RuAl3 (I4/mmm), gap: HSE06 / an index that was given by hand (remark: with an index that was given by hand) / mask's best-focus shift between two pitches 13.6 nm / thickness for OD 3 at 193 nm 37 nm / dense L/S contrast of the mask 90.4 % / optical constant n of the film at a wavelength of 193 nm 1.00 / imaginary refractive index k of the film at 193 nm 3.00
ScW2B4 (Immm), gap: HSE06 / Meep, on PBEsol / mask's best-focus shift between two pitches 6.7 nm / dense L/S contrast of the mask 94.8 %
YCuSi (P6_3/mmc), gap: HSE06 / an index that was given by hand (remark: with an index that was given by hand) / mask's best-focus shift between two pitches 9.8 nm / thickness for OD 3 at 193 nm 42 nm / dense L/S contrast of the mask 92.1 % / optical constant n of the film at a wavelength of 193 nm 1.47 / imaginary refractive index k of the film at 193 nm 2.60
Li2SnSe2Cl2 (R-3m), gap: HSE06 / Meep, on r²SCAN with the gap of HSE06 / mask's best-focus shift between two pitches 7.3 nm / dense L/S contrast of the mask 99.7 %
TaVP4 (Cm), gap: HSE06 / Meep, on r²SCAN / mask's best-focus shift between two pitches 7.3 nm / dense L/S contrast of the mask 92.9 %